Computed values

LiBiHf2O6 (I-42m) | GGA-PBEsol | crystallographic density Dx 8.676 g/cm3 | average nearest-neighbor distance 2.139 Å | a-axis lattice constant 5.596 Å | unit-cell parameter c 8.177 Å | mean distance between the lithium site and the 8 closest atoms 2.676 Å
KAlMo2O8 (P-3m1), at 6 GPa | PET-OMat-S (machine-learned potential) | average volume per atom 14.5 A^3/atom
MnTaNbO6 (P42nm) | PET-OMat-S (machine-learned potential) | lowest ω_opt(Γ) (< 0 if imaginary) -44.50 cm-1
PdCd7 (Pmm2) | GGA-PBE | density of states within about 0.2 eV of the Fermi energy 0.281 states/eV per atom
GaAl2N3 (Cm), biaxial ε∥ = +3.6%, (001) plane | GGA-PBE | conduction-band effective mass 0.24 m0
Cs3BrI2 (C2/m), at 6 GPa | GGA-PBEsol | a-axis lattice constant 17.35 Å | unit-cell edge length b 5.785 Å | unit-cell parameter c 10.03 Å | crystallographic density Dx 5.910 g/cm3 | average nearest-neighbor distance 3.490 Å | shortest Br nearest-neighbour distance 3.450 Å
TiCo (P-6m2) | GGA-PBEsol | average volume per atom 12.9 A^3/atom
GaSbSe2Te, sheet, +4.5% biaxial strain in its plane | GGA-PBE (remark: without LO-TO splitting) | maximum zone-center phonon frequency (no LO-TO splitting) 187 cm-1
CSi3 (R-3m) | r²SCAN | density of states within about 0.2 eV of the Fermi energy 0.371 states/eV per atom | ⟨vF⟩ 7.294 10⁵ m/s
KCrSe2 (R-3m), biaxial ε∥ = +1.5%, (0001) plane | SCAN | largest on-site spin moment 3.162 μ_B
ordered GaSe0.5S0.5 (P63mc) | MACE-MPA-0+D3(BJ) (machine-learned potential) | average volume per atom 23.6 A^3/atom
MoS2 (moly disulfide), 2D form | MS2 | E_vac − EF 5.99 eV